{"compound": "Ba2YInSe5", "space_group": "P-1", "method": "r2SCAN+rVV10", "crystal density [g/cm³]": 5.34, "cohesive energy of the solid [eV atom⁻¹]": 4.68}
{"compound": "OsV₂O₆ (osmium vanadium oxide)", "space_group": "P2₁", "method": "r²SCAN", "volume [Å3/atom]": 10.0}
{"compound": "SrFeH8", "space_group": "Cmcm", "system": "no spin", "method": "PBE", "computed VBM–CBM gap [eV]": 2.06}
{"compound": "ZnThTa₂O₈ (zinc thorium tantalum oxide)", "space_group": "P2", "method": "r²SCAN", "computed E_g (direct) [eV]": 4.41}
{"compound": "RbVCl₃ (rubidium vanadium chloride)", "space_group": "P6₃/mmc", "method": "HSE06", "heat of formation [eV atom⁻¹]": -2.02}
{"compound": "Si₂O₃F₂", "space_group": "Fdd2", "method": "DD-r2SCANH", "computed VBM–CBM gap [eV]": 11.51}
{"compound": "Zn₂FeWO₆ (zinc iron tungsten oxide)", "space_group": "P1", "method": "r2SCAN+U", "crystal density [g/cm³]": 7.10, "E_hull (compound itself excluded from the hull) [meV/atom]": 63}
{"compound": "Ni2F5", "space_group": "P-1", "method": "r2SCAN+U", "crystal density [g/cm³]": 4.51, "E_hull (compound itself excluded from the hull) [meV/atom]": 69}